DFT results

bare tungsten(110), HfCl4 adsorbed on a full inhibitor layer of trimethoxy(phenyl)silane (bound by SiPh(OMe)3 → SiC9H13O3* + ½ H2; 1.3 per nm²), 1.48 nm² of surface per supercell / transition-state theory on optB88-vdW//r2SCAN+rVV10 (remark: not checked against measurements; the inhibitors move aside, over an unknown barrier; with estimated vibrations) / k_B T² d ln k_des/dT for molecular desorption at 250 °C 1.38 eV / log10 k_des (k_des in s⁻¹) for desorption of the intact molecule at 150 °C 1.8 / log10 k_des (k_des in s⁻¹) for desorption of the intact molecule at 250 °C 5.0 / log10 k_des (k_des in s⁻¹) for desorption of the intact molecule at 350 °C 7.1
a-SiO2 with an OH site density of 4.1 sites/nm², tricarbonyl(1,3-cyclohexadiene)ruthenium adsorbed on a full inhibitor layer of acetic acid (bound by AcOH + OH* → C2H3O2* + H2O; 3.4 per nm²), less one molecule per cell,, 1.45 nm² of surface per supercell / transition-state theory on ωB97M-V//r2SCAN+rVV10 (remark: not checked against measurements; one patch of a glass that a learned potential made; the slab has a lower form; with estimated vibrations) / k_B T² d ln k_des/dT for molecular desorption at 250 °C 0.64 eV / log10 k_des (k_des in s⁻¹) for desorption of the intact molecule at 150 °C 10.4 / log10 k_des (k_des in s⁻¹) for desorption of the intact molecule at 250 °C 11.9 / log10 k_des (k_des in s⁻¹) for desorption of the intact molecule at 350 °C 12.8
a-Al2O3 with an OH site density of 7.2 sites/nm², Mo(CO)6 adsorbed on a full inhibitor layer of butyl(dimethylamino)dimethylsilane (bound by SiMe2(nBu)(NMe2) + H* → SiC6H15* + C2H7N; 2.7 per nm²), less one molecule per cell,, 1.11 nm² of surface per supercell / transition-state theory on r2SCAN+rVV10 (remark: not checked against measurements; one patch of a glass that a learned potential made; the reference layer relaxed to a lower form; the slab has a lower form; with estimated vibrations) / k_B T² d ln k_des/dT for molecular desorption at 250 °C 0.36 eV / log10 of the frequency factor for molecular desorption in s⁻¹ at 250 °C 16.4 / log10 k_des (k_des in s⁻¹) for desorption of the intact molecule at 150 °C 12.1 / log10 k_des (k_des in s⁻¹) for desorption of the intact molecule at 250 °C 12.9
amorphous HfO2 with 6.7 OH per nm², HfCl4 adsorbed on a full inhibitor layer of (dimethylamino)trimethylsilane (bound by SiMe3(NMe2) + H* → SiC3H9* + C2H7N; 2.5 per nm²), less one molecule per cell,, 1.19 nm² cell / transition-state theory on optB88-vdW//r2SCAN+rVV10 (remark: not checked against measurements; one patch of a glass that a learned potential made; with estimated vibrations) / k_B T² d ln k_des/dT for molecular desorption at 250 °C 2.36 eV / log10 k_des (k_des in s⁻¹) for desorption of the intact molecule at 150 °C -9.9 / log10 k_des (k_des in s⁻¹) for desorption of the intact molecule at 250 °C -4.5 / log10 k_des (k_des in s⁻¹) for desorption of the intact molecule at 350 °C -0.9
a-TiO2 with an OH site density of 4.1 sites/nm², MoO2Cl2 adsorbed on a full inhibitor layer of aniline (bound by aniline + OH* → C6H6N* + H2O; 2.7 per nm²), less one molecule per cell,, 1.46 nm² of surface per supercell / transition-state theory on r2SCAN+rVV10 (remark: not checked against measurements; one patch of a glass that a learned potential made; with estimated vibrations) / k_B T² d ln k_des/dT for molecular desorption at 400 °C 1.43 eV / log10 of the frequency factor for molecular desorption in s⁻¹ at 400 °C 17.9 / log10 k_des (k_des in s⁻¹) for desorption of the intact molecule at 250 °C 4.1 / log10 k_des (k_des in s⁻¹) for desorption of the intact molecule at 400 °C 7.2 / log10 k_des (k_des in s⁻¹) for desorption of the intact molecule at 550 °C 9.1
NH2/NH-terminated amorphous Si3N4 (4.3 NH2/nm², 4.3 NH/nm²), HfCl4 adsorbed on a full inhibitor layer of HCOOH (bound by HCOOH + NH2* → CHO2* + NH3; 4.3 per nm²), 1.16 nm² of surface per supercell / transition-state theory on rev-vdW-DF2//r2SCAN+rVV10 (remark: not checked against measurements; one patch of a glass that a learned potential made; the slab has a lower form; with estimated vibrations) / k_B T² d ln k_des/dT for molecular desorption at 250 °C 1.38 eV / log10 k_des (k_des in s⁻¹) for desorption of the intact molecule at 150 °C 0.7 / log10 k_des (k_des in s⁻¹) for desorption of the intact molecule at 250 °C 3.8 / log10 k_des (k_des in s⁻¹) for desorption of the intact molecule at 350 °C 5.9
hydroxylated m-ZrO2(-111) slab carrying 4.5 bridging OH per nm², tetrakis(dimethylamido)hafnium adsorbed on a full inhibitor layer of aniline (bound by aniline + OH* → C6H6N* + H2O; 2.3 per nm²), less one molecule per cell,, 1.33 nm² of surface per supercell / transition-state theory on ωB97M-V//r2SCAN+rVV10 (remark: not checked against measurements; with estimated vibrations) / k_B T² d ln k_des/dT for molecular desorption at 250 °C 1.16 eV / log10 k_des (k_des in s⁻¹) for desorption of the intact molecule at 150 °C 5.2 / log10 k_des (k_des in s⁻¹) for desorption of the intact molecule at 250 °C 7.9 / log10 k_des (k_des in s⁻¹) for desorption of the intact molecule at 350 °C 9.7
bare ruthenium(0001), tricarbonyl(trimethylenemethane)ruthenium adsorbed on a full inhibitor layer of iodoethane (bound by EtI → C2H4* + I* + ½ H2; 2.5 per nm²), less one molecule per cell,, 1.57 nm² of surface per supercell / transition-state theory on r2SCAN+rVV10 (remark: not checked against measurements; the inhibitors move aside, over an unknown barrier; with estimated vibrations) / k_B T² d ln k_des/dT for molecular desorption at 250 °C 3.49 eV / log10 of the frequency factor for molecular desorption in s⁻¹ at 250 °C 18.2 / log10 k_des (k_des in s⁻¹) for desorption of the intact molecule at 150 °C -23.4 / log10 k_des (k_des in s⁻¹) for desorption of the intact molecule at 250 °C -15.5 / log10 k_des (k_des in s⁻¹) for desorption of the intact molecule at 350 °C -10.1